crystal, space group, functional, elastic stiffness coefficient c33 [GPa], elastic stiffness coefficient c44 [GPa], Poisson's ratio (Voigt–Reuss–Hill average), "speed of sound (longitudinal, polycrystalline) [km/s]", shear sound speed (polycrystalline) [km/s], Debye characteristic temperature from elastic data [K]
K2AgAuTe2, P-6m2, r2SCAN, 26.81, 11.60, 0.271, 2.992, 1.677, 175.8
TiVIr6, P-6m2, PBEsol, 658.4, 161.2, 0.258, 5.641, 3.220, 443.6